First-principles data

band alignment in DD-RSH-CAM (as a correction to r²SCAN) gives a (010) slab of MgAlON (Pca2_1, No. 29) (against: water) an energy offset E_CBM − E(H⁺/H₂) at pH 7 (DD-RSH-CAM, vacuum scale) of 4.09 eV, a VBM depth below the O₂/H₂O level at pH 7 (DD-RSH-CAM) of 0.32 eV and a limiting overpotential available for photocatalytic splitting of neutral water from DD-RSH-CAM of 0.32 eV. DFT (r2SCAN) gives CuCd2AlSeS3 (Cm) a calculated E_gap of 1.25 eV. DFT (r2SCAN) predicts that a neutral vacant oxygen site in Sc2WO6 (P4_2/mnm, No. 136) has a M_tot(with vacancy) − M_tot(pristine) of 2 Bohr magnetons. DFT (r2SCAN) predicts that a (401) slab of Sc3N2 (C2/m, No. 12) has a γ_surf of 1.87 J/m².